compound, space group, case, functional, remark, result, measured
N substitutional at the S site of freestanding single-layer 1T-SnS₂, -, -, DFT-HSE06, the defect holds the carrier little better than the perfect sheet does; the same atoms are lower as another defect; such values missed their lab check, "trap level E_t − E_v (+2/+1) 0.25 eV; trap depth E_c − E_t (+2/+1) 2.27 eV; Fermi-level position of the +2/+1 charge-state transition, with the vacuum level as zero -7.19 eV", -
diamond cubic elemental silicon, -, "N on a lattice site (N_Si), energetically preferred configuration in each charge state", DFT-HSE06, -, "trap level E_t − E_v (+1/0) 0.48 eV; pressure coefficient of the (+1/0) transition level relative to the valence band maximum 47 meV/GPa; d(E_C − E_T)/dp, +1/0 level -65 meV/GPa", "Si (Fd-3m): defect level below the conduction band = 45 meV (for N, donor, 1s(A1) ground state)"
4H-carborundum, P6₃mc, "Os-for-Si substitution (Os_Si), at the k site of the Si sublattice, magnetization 1 μB (charge state +1) and 0 μB (charge state 0), metastable geometry in charge state 0", DD-r²SCAN, -, trap level E_t − E_v (+1/0) 1.27 eV; trap depth E_c − E_t (+1/0) 2.24 eV, -
3R-MoS2, R3m, Cr on Mo's site, r²SCAN+rVV10 with HSE06 band edges, less sure for a partly filled d or f shell; this method missed its lab check, trap level E_t − E_v (0/-1) 1.05 eV; trap depth E_c − E_t (0/-1) 0.38 eV, -
wurtzite GaN, P63mc, interstitial Mg, r²SCAN with HSE06 band edges + a hydrogenic model with r²SCAN's band mass, a lower state may be missing; the host's gap may be too narrow, trap level E_t − E_v (+2/+1) 3.10 eV; trap depth E_c − E_t (+2/+1) 0.11 eV; trap level E_t − E_v (+1/0) 3.19 eV; trap depth E_c − E_t (+1/0) 0.03 eV, -
HfO2, Pca21, "C on O's site, in its lowest form at each charge", DD-r²SCAN, not checked against measurements, "trap level E_t − E_v (-1/-2) 3.63 eV; pressure coefficient of the (-1/-2) transition level relative to the valence band maximum 20 meV/GPa; d(E_C − E_T)/dp, -1/-2 level -9 meV/GPa", -
diamond-cubic germanium, -, Br on a lattice site (Br_Ge), DFT-HSE06, "an unsure finite-size correction; not converged with the cell's size; spin-orbit coupling matters here, and is left out; a charge may not be stable; this method missed its lab check", trap level E_t − E_v (0/-1) 0.66 eV; trap depth E_c − E_t (0/-1) 0.10 eV, -
Mo atom dissolved interstitially in amorphous Ga₂O₃, -, "cell average, taking the minimum-energy configuration from each cell", DD-PBE0 on r²SCAN geometries, "not checked against measurements; a learned potential made the glass; charge or spin leaves the guest in some cells; an electronic state is unsure; this method may prefer other sites; a charge between them is left out, as it didn't stay on the guest", trap level E_t − E_v (+3/0) 4.12 eV, -
hafnium zirconate (HfZrO₄), Cmmm, Ta-for-Zr substitution (Ta_Zr), DD-RSH-CAM, "spin-orbit coupling matters here, and is left out; less sure for a partly filled d or f shell; the carriers may be the host's own; a charge may not be stable; this method missed its lab check", trap level E_t − E_v (0/-1) 5.92 eV; trap depth E_c − E_t (0/-1) 0.53 eV, -
P at the Se site of monolayer PdSe₂ in the pentagonal phase (free-standing), -, -, r²SCAN+rVV10 with spin–orbit coupling, such values missed their lab check, "trap level E_t − E_v (+1/0) -0.07 eV; trap depth E_c − E_t (+1/0) 1.68 eV; Fermi-level position of the +1/0 charge-state transition, with the vacuum level as zero -5.68 eV; trap level E_t − E_v (0/-1) 1.23 eV; trap depth E_c − E_t (0/-1) 0.37 eV; Fermi-level position of the 0/-1 charge-state transition, with the vacuum level as zero -4.37 eV", -
oxygen interstitial (O_i) in amorphous InGaZnO₄, -, "at a site where it rests at charge 0 as a peroxide ion, with O bonded to In at 2.24 Å, In at 2.25 Å, In at 2.30 Å, and O bonded to Ga at 2.09 Å, Ga at 2.32 Å", DFT-r2SCAN, "a learned potential made the glass; not checked against measurements, and a related check on crystals missed; one site in one model", trap level E_t − E_v (0/-2) 0.44 eV, -
Se vacancy filled by O₂ in a freestanding 2H-WSe₂ monolayer, -, -, r²SCAN+rVV10, such values missed their lab check, "trap level E_t − E_v (0/-1) 1.95 eV; trap depth E_c − E_t (0/-1) -0.25 eV; Fermi-level position of the 0/-1 charge-state transition, with the vacuum level as zero -3.39 eV", -
Si2ON2, Cmc21, interstitial Ni, DD-RSH-CAM, a lower state may be missing; less sure for a partly filled d or f shell; a charge may not be stable; the carriers may be the host's own; the host's gap may be too wide; this method missed its lab check, trap level E_t − E_v (-2/-3) 7.98 eV; trap depth E_c − E_t (-2/-3) 0.13 eV, -
Ni dissolved interstitially in amorphous silicon nitride SiN:H with 20% H, -, "cell average, taking the minimum-energy configuration from each cell", r²SCAN+rVV10 on r²SCAN geometries, not checked against measurements; the glass is a bond-switching model; the guest binds to a flaw of the glass in some cells; charge or spin leaves the guest in some cells; inside a band, trap level E_t − E_v (+3/+2) -0.64 eV, -
Cu atom dissolved interstitially in amorphous HfO₂, -, "cell average, taking the minimum-energy configuration from each cell", DFT-r2SCAN, not checked against measurements; a learned potential made the glass, trap level E_t − E_v (+2/+1) 1.48 eV, -
wurtzite aluminium nitride, -, Ce-for-Al substitution (Ce_Al), DD-RSH-CAM, less sure for a partly filled d or f shell; not checked against measurements, trap level E_t − E_v (+1/0) 3.22 eV; trap depth E_c − E_t (+1/0) 3.18 eV, -
Br on S's site in free-standing monolayer 1T-PtS2, -, -, rev-vdW-DF2, such values missed their lab check, "trap level E_t − E_v (+1/0) 0.91 eV; trap depth E_c − E_t (+1/0) 0.85 eV; Fermi-level position of the +1/0 charge-state transition, with the vacuum level as zero -5.65 eV; trap level E_t − E_v (0/-1) 1.91 eV; trap depth E_c − E_t (0/-1) -0.15 eV; Fermi-level position of the 0/-1 charge-state transition, with the vacuum level as zero -4.66 eV", -
rutile (titanium(IV) oxide), -, Gd-for-Ti substitution (Gd_Ti), DFT-HSE06, the host's gap is unsure; not checked against measurements; 4f levels left out, trap level E_t − E_v (+1/-1) 0.78 eV; trap depth E_c − E_t (+1/-1) 2.63 eV, -
Mo on Te's site beside a vacancy of Te in the same plane in free-standing monolayer 2H-MoTe2, -, -, DFT-HSE06, the same atoms are lower as another defect; such values missed their lab check, "trap level E_t − E_v (+1/0) 0.20 eV; trap depth E_c − E_t (+1/0) 1.37 eV; Fermi-level position of the +1/0 charge-state transition, with the vacuum level as zero -5.02 eV; trap level E_t − E_v (0/-1) 0.86 eV; trap depth E_c − E_t (0/-1) 0.71 eV; Fermi-level position of the 0/-1 charge-state transition, with the vacuum level as zero -4.36 eV", -
beta-trisilicon tetranitride, P6₃/m, "native Si interstitial (Siᵢ), total magnetization (μB): 1 for q = -3, 0 for q = -4, metastable minimum for q = -3", DFT-HSE06, an unsure charge correction, trap level E_t − E_v (-3/-4) 4.96 eV; trap depth E_c − E_t (-3/-4) 0.81 eV, -
cubic perovskite strontium titanium oxide, -, As-for-O substitution (As_O), DD-RSH-CAM, this method missed its lab check, trap level E_t − E_v (+3/+1) 3.01 eV; trap depth E_c − E_t (+3/+1) 1.25 eV; trap level E_t − E_v (+1/-1) 3.15 eV; trap depth E_c − E_t (+1/-1) 1.12 eV, -
S at the Mo site of a free-standing 2H-phase Janus MoSSe monolayer, -, -, rev-vdW-DF2, such values missed their lab check, "trap level E_t − E_v (+1/0) -0.02 eV; trap depth E_c − E_t (+1/0) 1.63 eV; Fermi-level position of the +1/0 charge-state transition, with the vacuum level as zero -5.88 eV; trap level E_t − E_v (0/-1) 1.23 eV; trap depth E_c − E_t (0/-1) 0.38 eV; Fermi-level position of the 0/-1 charge-state transition, with the vacuum level as zero -4.63 eV", -
monoclinic ZrO2, P21/c, "Pb on Zr's site, in its lowest form at each charge", HSEsol, not checked against measurements, "trap level E_t − E_v (+1/0) 0.27 eV; pressure coefficient of the (+1/0) transition level relative to the valence band maximum -3 meV/GPa; d(E_C − E_T)/dp, +1/0 level 10 meV/GPa", -
Cr on Mo's site beside a vacancy of Se in free-standing monolayer 2H-MoSe2, -, -, dielectric-dependent range-separated hybrid r²SCAN, the defect holds the carrier little better than the perfect sheet does; such values missed their lab check, "trap level E_t − E_v (-1/-2) 2.52 eV; trap depth E_c − E_t (-1/-2) -0.09 eV; Fermi-level position of the -1/-2 charge-state transition, with the vacuum level as zero -3.46 eV", -
ferroelectric LiNbO3, R3c, interstitial Mo, DD-RSH-CAM, a lower state may be missing; less sure for a partly filled d or f shell; the guest may have taken a host atom's site; this method missed its lab check, trap level E_t − E_v (+4/+3) 3.70 eV; trap depth E_c − E_t (+4/+3) 2.59 eV, -
Y atom dissolved interstitially in amorphous Si₃N₄, -, "cell average, taking the minimum-energy configuration from each cell", DFT-r2SCAN, not checked against measurements; a learned potential made the glass; the guest binds to a flaw of the glass in some cells, trap level E_t − E_v (+3/+1) 0.83 eV, -
zinc-blende boron nitride, -, Mo interstitial (Moᵢ), G0W0@r²SCAN + r²SCAN relaxation energies, a lower state may be missing; not converged with the cell's size; less sure for a partly filled d or f shell; a charge may not be stable; the host's gap may be too narrow; not checked against measurements, trap level E_t − E_v (0/-2) 6.01 eV, -
InAl7N8, Cm, "Ti on Al's site, an ordered alloy, on the 4b site with 4 N neighbours at a mean 1.90 Å", DFT-HSE06, less sure for a partly filled d or f shell; the host's gap may be too narrow; this method missed its lab check, trap level E_t − E_v (+1/0) 3.28 eV; trap depth E_c − E_t (+1/0) 1.27 eV, -
O substitutional at the Bi site of freestanding single-layer BiOCl, -, -, DFT-HSE06, the same atoms are lower as another defect; one charge is never the lowest in HSE06 (negative U); such values missed their lab check, "trap level E_t − E_v (+2/+1) 0.43 eV; trap depth E_c − E_t (+2/+1) 3.34 eV; Fermi-level position of the +2/+1 charge-state transition, with the vacuum level as zero -7.75 eV", -
hafnon (hafnium(IV) silicate), -, "F-for-O substitution complexed with a Hf monovacancy (F_O–V_Hf), energetically preferred configuration in each charge state", DFT-r2SCAN, not checked against measurements, "trap level E_t − E_v (-1/-3) 1.00 eV; pressure coefficient of the (-1/-3) transition level relative to the valence band maximum 16 meV/GPa; d(E_C − E_T)/dp, -1/-3 level 9 meV/GPa", -
"N-doped amorphous Ga-Zn-O (one N_O, Ga:Zn = 1:5)", -, "original O-site coordination: 1 Ga + 2 Zn at 1.81, 1.86 and 1.92 Å, respectively", DFT-HSE06, "a learned potential made the glass; not checked against measurements, and a related check on crystals missed; one site in one model; includes a lasting rearrangement of the glass", trap level E_t − E_v (+1/-1) 2.04 eV, -
carbon (C), Fd3̄m, "Re on a lattice site (Re_C), energetically preferred configuration in each charge state", DD-r²SCAN, -, "trap level E_t − E_v (+1/0) 1.72 eV; pressure coefficient of the (+1/0) transition level relative to the valence band maximum 0 meV/GPa; d(E_C − E_T)/dp, +1/0 level 5 meV/GPa", -